Calculated properties

Within r2SCAN with semicore states, a Ga atom (bonded to 4 O at 1.81 to 1.90 Å) in a-InGaZnO₄ at a low density of 4.75 g/cm³ (quenched, defect-free, sample ID 2) (remark: such values missed their lab check; a learned potential made the glass) is found to have a nuclear quadrupole coupling constant C_Q of ⁷¹Ga of 17.3 MHz.